First-principles data

crystal  symmetry  case  theory  remark  result
trigonal ordered CdS0.75Se0.25  P3m1  -  PBE  -  calculated largest energy gap near the Fermi level 0.743 eV; calculated energy of the lowest unoccupied state relative to the highest occupied state 0.743 eV
cubic Li3NbS4  P-43m  substitutional gallium on the lithium site, 4.17% Ga doping  r2SCAN  -  calculated largest energy gap near the Fermi level 1.624 eV; calculated energy of the lowest unoccupied state relative to the highest occupied state 1.445 eV
monoclinic HfTaSe4  C2/m  freestanding sheet, 1 layer thick  optB88-vdW  -  vacuum work function 5.00 eV
orthorhombic ordered Ta0.5Nb0.5Sb  Imm2  (0 1 0)-oriented surface, 3.7-Å-thick slab  PBEsol  -  vacuum work function 4.87 eV
rhombohedral BiAlO3  -  (11-20)-oriented surface, 5.4-Å-thick slab  PBE  -  mean nearest-neighbour distance 1.896 Å; film thickness t from the outermost nuclear positions 4.471 Å; shortest interatomic distance d_min 1.748 Å
hexagonal MoSSe  P6_3mc  freestanding sheet, number of layers: 3  PBE+D3(BJ)  -  mean nearest-neighbour distance 2.445 Å; vertical height h between the lowest and highest atoms 15.68 Å; average interlayer spacing 6.216 Å
orthorhombic MgSn4GeO6  Pmm2  substitutional fluorine on the oxygen site (next to 2 Mg), 1-in-12 replacement  SevenNet-0 (machine-learned potential)  doubtful: it includes the strain energy of another functional's geometry  substitutional energy -1.19 eV
monoclinic ordered In0.75Ga0.25Te0.5Se0.5  C2  (1 0 0)-oriented surface, 12.2-Å-thick slab  HSE06  -  electron affinity χ 4.36 eV